First-principles data

r2SCAN+rVV10 predicts that a 5-atom Pd cluster on Mo(110) (lowest heaped or upright form) has a shortest Pd-Pd distance within the cluster of 2.60 Å, a shortest distance to a surface Mo atom of 2.49 Å, a net Bader charge on the cluster of -1.95 e, a net Hirshfeld spin moment on the cluster of 0.0 μB and an adhesion energy against the free cluster frozen in this shape (positive if bound) of 13.72 eV.